Computed values

r2SCAN ΔSCF on r2SCAN+rVV10 geometries predicts that a surface In atom (bonded to 4 O, and to F of the adsorbate; 1.2 Å below the adsorbate-free surface's top heavy atom) beside reacted ClF3 (split into ClF2 (on In and O) and F (on Zn)) on bare a-InGaZnO4 surface (surface coverage 0.86 nm⁻²) (remark: its lab check passed, but had no case like this; one small patch, and a learned potential made the glass; other products may be lower) has an In 3d5/2 chemical shift referenced to the substrate's own In 3d5/2 line of 0.77 eV, an initial-state In 3d5/2 chemical shift referenced to the substrate signal of 0.59 eV and a final-state contribution to the In 3d5/2 core-level shift relative to the substrate peak of 0.18 eV.